Calculated properties

* Co (Fm-3m), free-standing 1.73 nm thick (100) film, 10 atomic layers, 300 K, current along [001]: RPBE on rescaled PBEsol geometries (remark: not checked against measurements) Sharvin conductance per unit width 32.9 G₀/nm, ballistic conductance per unit area 1.43 ×10¹⁵ S/m², ballistic conductance per unit area normalised by its bulk value 0.873, electrical conductivity normalized to the bulk value for the same constant relaxation time 0.869, majority-spin ballistic conductance fraction G_maj/(G_maj + G_min) 34 %
* NiAl (Pm-3m, No. 221), freestanding (111) thin film (t = 1.07 nm), 13 atomic layers thick, Al-terminated top and bottom, top side covered with 7.1 ordered N adatoms per nm², current in the [10-1] direction at 300 K: r2SCAN meta-GGA (remark: not checked against measurements) Sharvin conductance per unit width 7.15 G₀/nm, ballistic conductance per unit area 0.516 ×10¹⁵ S/m², ballistic conductance per unit area normalised by its bulk value 0.502, electrical conductivity normalized to the bulk value for the same constant relaxation time 0.294, G_bal/G_bal,clean along the same crystal direction 0.758
* Rh (Fm-3m, No. 225), freestanding (111) thin film (t = 2.2 nm), 10 atomic layers thick, [1-21] transport direction, T = 300 K: r2SCAN meta-GGA (remark: not checked against measurements; magnetic here, unlike the bulk, perhaps spuriously; functionals differ widely on its moments) ballistic-limit G/W (chemical potential shift Δμ = -0.2 eV) 52.5 G₀/nm, ballistic-limit G/W (chemical potential shift Δμ = -0.1 eV) 52.0 G₀/nm, ballistic-limit G/W (chemical potential shift Δμ = +0.1 eV) 49.5 G₀/nm, ballistic-limit G/W (chemical potential shift Δμ = +0.2 eV) 49.1 G₀/nm
* PtAl (P2_13, No. 198), freestanding (100) thin film (t = 1.22 nm), at 300 K, transport along the better-conducting in-plane <100> axis, 10 atomic layers thick, two Al/Pt surfaces each cut 0.92 Å above the adjacent Al/Pt layer: PBEsol on rescaled r2SCAN geometries (remark: not checked against measurements) Sharvin conductance per unit width 5.11 G₀/nm, ballistic conductance per unit area 0.326 ×10¹⁵ S/m², ballistic conductance per unit area normalised by its bulk value 1.56, electrical conductivity normalized to the bulk value for the same constant relaxation time 1.46
* TiSi2 (Fddd, No. 70), freestanding (001) thin film (t = 1.07 nm), lattice parameters ordered a < b < c, thickness 5 atomic layers, top face covered with an ordered layer of adsorbed hydrogen at 5.1 atoms/nm², [1-10] transport at 300 K: PBEsol on rescaled r2SCAN geometries (remark: not checked against measurements) ballistic-limit G/W (chemical potential shift Δμ = -0.2 eV) 5.69 G₀/nm, ballistic-limit G/W (chemical potential shift Δμ = -0.1 eV) 4.97 G₀/nm, ballistic-limit G/W (chemical potential shift Δμ = +0.1 eV) 4.87 G₀/nm, ballistic-limit G/W (chemical potential shift Δμ = +0.2 eV) 6.26 G₀/nm
* Mo (Im-3m, No. 229), freestanding (110) thin film (t = 1.12 nm), 5 atomic planes, ordered array of 7.1 N adatoms per nm² on the upper surface, at 300 K, current flow in the [1-1-1] direction: r2SCAN meta-GGA (remark: not checked against measurements) Sharvin conductance per unit width 12.9 G₀/nm, ballistic conductance per unit area 0.898 ×10¹⁵ S/m², ballistic conductance per unit area normalised by its bulk value 0.746, electrical conductivity normalized to the bulk value for the same constant relaxation time 0.525, G_bal/G_bal,clean along the same crystal direction 0.676
* Ir (Fm-3m, No. 225), freestanding (100) thin film (t = 1.35 nm), 7 atomic layers thick, [011] transport direction, T = 300 K: PBEsol + non-self-consistent spin-orbit coupling on rescaled r2SCAN geometries (remark: not checked against measurements) ballistic-limit G/W (chemical potential shift Δμ = -0.2 eV) 27.6 G₀/nm, ballistic-limit G/W (chemical potential shift Δμ = -0.1 eV) 25.9 G₀/nm, ballistic-limit G/W (chemical potential shift Δμ = +0.1 eV) 26.3 G₀/nm, ballistic-limit G/W (chemical potential shift Δμ = +0.2 eV) 26.5 G₀/nm
* NiSi (Pnma), free-standing 0.77 nm thick (100) film, 12 atomic layers, both faces Si-terminated and cut 0.87 Å above the next Ni layer, with 5.4 O atoms/nm² adsorbed in an ordered layer on the top face, 300 K, current along [010]: r2SCAN meta-GGA (remark: not checked against measurements) Sharvin conductance per unit width 6.55 G₀/nm, ballistic conductance per unit area 0.661 ×10¹⁵ S/m², ballistic conductance per unit area normalised by its bulk value 1.17, electrical conductivity normalized to the bulk value for the same constant relaxation time 0.813, G_bal/G_bal,clean along the same crystal direction 1.01
* RuAl (Pm-3m, No. 221), freestanding (110) thin film (t = 1.9 nm), 9 atomic planes, ordered array of 7.9 N adatoms per nm² on the upper surface, at 300 K, current flow in the [001] direction: r2SCAN meta-GGA (remark: not checked against measurements) Sharvin conductance per unit width 25.4 G₀/nm, ballistic conductance per unit area 1.04 ×10¹⁵ S/m², ballistic conductance per unit area normalised by its bulk value 0.819, electrical conductivity normalized to the bulk value for the same constant relaxation time 0.555
* Cu (Fm-3m, No. 225), freestanding (110) thin film (t = 1.77 nm), 14 atomic layers thick, [1-10] transport direction, T = 300 K: PBEsol on rescaled r2SCAN geometries (remark: not checked against measurements) Sharvin conductance per unit width 26.8 G₀/nm, ballistic conductance per unit area 1.18 ×10¹⁵ S/m², ballistic conductance per unit area normalised by its bulk value 0.995, electrical conductivity normalized to the bulk value for the same constant relaxation time 0.929
* Ta (Im-3m, No. 229), freestanding (110) thin film (t = 0.23 nm), conduction along [1-1-1] at 300 K, thickness of 1 atomic plane: PBEsol on rescaled r2SCAN geometries (remark: not checked against measurements) Sharvin conductance per unit width 7.16 G₀/nm, ballistic conductance per unit area 2.39 ×10¹⁵ S/m², ballistic conductance per unit area normalised by its bulk value 1.33, electrical conductivity normalized to the bulk value for the same constant relaxation time 1.34
* WSi2 (I4/mmm, No. 139), freestanding (110) thin film (t = 0.68 nm), 3 atomic planes, ordered array of 5.6 Cl adatoms per nm² on the upper surface, at 300 K, current flow in the [1-1-1] direction: r2SCAN meta-GGA (remark: not checked against measurements; magnetic here, unlike the bulk, perhaps spuriously) ballistic-limit G/W (chemical potential shift Δμ = -0.2 eV) 4.45 G₀/nm, ballistic-limit G/W (chemical potential shift Δμ = -0.1 eV) 4.05 G₀/nm, ballistic-limit G/W (chemical potential shift Δμ = +0.1 eV) 4.52 G₀/nm, ballistic-limit G/W (chemical potential shift Δμ = +0.2 eV) 3.89 G₀/nm
* WC (P-6m2, No. 187), freestanding (0001) thin film (t = 0.43 nm), 3 atomic layers, W-terminated on both sides, T = 300 K, transport along [1-100]: PBEsol + non-self-consistent spin-orbit coupling on rescaled r2SCAN geometries (remark: not checked against measurements) ballistic-limit G/W (chemical potential shift Δμ = -0.2 eV) 3.29 G₀/nm, ballistic-limit G/W (chemical potential shift Δμ = -0.1 eV) 3.16 G₀/nm, ballistic-limit G/W (chemical potential shift Δμ = +0.1 eV) 4.39 G₀/nm, ballistic-limit G/W (chemical potential shift Δμ = +0.2 eV) 5.56 G₀/nm
* Al3Sc (Pm-3m, No. 221), freestanding (100) thin film (t = 1.02 nm), 5 atomic layers thick, Al-terminated top and bottom, top side covered with 6 ordered H adatoms per nm², current in the [010] direction at 300 K: PBEsol on rescaled r2SCAN geometries (remark: not checked against measurements) ballistic-limit G/W (chemical potential shift Δμ = -0.2 eV) 6.18 G₀/nm, ballistic-limit G/W (chemical potential shift Δμ = -0.1 eV) 7.51 G₀/nm, ballistic-limit G/W (chemical potential shift Δμ = +0.1 eV) 7.46 G₀/nm, ballistic-limit G/W (chemical potential shift Δμ = +0.2 eV) 7.26 G₀/nm
* MoSi2 (I4/mmm, No. 139), freestanding (110) thin film (t = 1.13 nm), 5 atomic layers thick, [1-10] transport direction, T = 300 K: r2SCAN meta-GGA (remark: not checked against measurements) Sharvin conductance per unit width 5.59 G₀/nm, ballistic conductance per unit area 0.382 ×10¹⁵ S/m², ballistic conductance per unit area normalised by its bulk value 3.40, electrical conductivity normalized to the bulk value for the same constant relaxation time 2.51
* Ag (Fm-3m), free-standing 2.37 nm thick (111) film, 10 atomic layers, 300 K, current along [10-1]: PBEsol on rescaled r2SCAN geometries (remark: not checked against measurements) ballistic-limit G/W (chemical potential shift Δμ = -0.2 eV) 27.1 G₀/nm, ballistic-limit G/W (chemical potential shift Δμ = -0.1 eV) 27.4 G₀/nm, ballistic-limit G/W (chemical potential shift Δμ = +0.1 eV) 28.0 G₀/nm, ballistic-limit G/W (chemical potential shift Δμ = +0.2 eV) 28.4 G₀/nm